Simulation summary

Crystal	Symmetry	System	Functional	Remark	Result
OH-terminated m-HfO₂(001) (7.6 bridging OH nm⁻²)	-	F atom (bonded to Mo; F-Mo 1.84 Å; one of 2 alike) of intact adsorbed MoF6, surface coverage 0.95 nm⁻²	r2SCAN on r2SCAN+rVV10 geometries	at best metastable, as a reacted form is lower; less sure, as electrons probably drifted into a level that the hole pulls down	Bader charge of F (with the core hole, counting its charge) 0.05 e; adsorbate's gain of Bader electrons with the core hole (which overstates the charge transfer) 0.32
titanium diboride	P6/mmm	interstitial F atom, F at its preferred site, with 1 B and 3 Ti in its coordination shell	r²SCAN	-	Bader charge of F -0.91 e; Bader volume of F 6.9 Å³